With r2SCAN meta-GGA, we obtain for a Ga atom (with a share of the trapped electrons; neighbours O at 1.87, 1.88 and 1.92 Å; nearest metal In at 2.54 Å; 1.44 Å from the defect) at an O vacancy (charge 0; the missing O was bonded to 1 In and 2 Ga; nearest metals Ga at 1.4 Å, Ga at 2.0 Å, In at 2.1 Å, Ga at 3.4 Å and Ga at 3.4 Å) in a-In-Ga-O (cation ratio In:Ga = 1:2) (remark: a learned potential made the glass) a Δns in the atomic sphere relative to the same atom without the defect of 0.09.